Calculated properties

| formula | case | functional | remark | energy relative to the bulk monoclinic (P21/c) phase and free H2O at 0 K [meV per cation] | energy of the crystal that it was cut from relative to the bulk monoclinic (P21/c) phase [meV per cation] |
|---|---|---|---|---|---|
| a free-standing (100) film of 6 cation layers cut from polar orthorhombic (Pca21) HfO2 | polar axis c, with 3 H2O taken up on each face per 25 Å² cell | HSE06 on r2SCAN+rVV10 geometries | not checked against measurements | -15.5 | 72.4 |
| a free-standing (010) film of 6 cation layers cut from polar orthorhombic (Pca21) Hf0.5Zr0.5O2 | polar axis c, Hf and Zr in alternate planes, with 4 H2O taken up on each face per 27 Å² cell | LDA on r2SCAN+rVV10 geometries | not checked against measurements | -447.3 | 43.3 |